DFT results

polar orthorhombic (Pca21) ZrO₂ with C on 1.56% of the anion sites and compensating vacancies on 1.56% of the O sites (variable-cell relaxation to zero stress, Zr₃₂CO₆₂ supercell) was studied in r²SCAN+rVV10, where its average Bader charge per Zr atom equals 2.67 e, its average Bader charge per O atom equals -1.35 e and its average Bader charge per C atom equals -1.96 e.